First-principles data

We ran r2SCAN+rVV10 with HSE06 band edges on InGaSb2 (001) (P-4m2) [zincblende (100)]/TiO2 (100) (P4_2/mnm), fit 3 and found that its barrier height for holes going from InGaSb2 to TiO2 is 3.30 eV and its barrier height for electrons going from TiO2 to InGaSb2 is 0.0384 eV.
When monolayer WSSe (S side down) on TaC(100) is calculated with r2SCAN+rVV10 with HSE06 band edges (remark: this method failed a lab check: a barrier's change between two contacts, against spectra), the n-type SBH is 0.185 eV and the p-type SBH is 1.74 eV.
When Ba2HfS4 (110) (I4/mmm) with a Hf (0001) (P6_3/mmc) overlayer, fit 2 is calculated with r2SCAN+rVV10, the d_min (film–substrate) is 2.53 angstrom and the interface dipole barrier is 0.468 eV.
When PdCoO2 (0001) (R-3m) deposited on AlN (11-20) (P6_3mc) is calculated with r2SCAN+rVV10 with HSE06 band edges (remark: this method failed a lab check: a barrier's change between two metals on one substrate), the n-type SBH is 3.65 eV and the p-type SBH is 2.00 eV.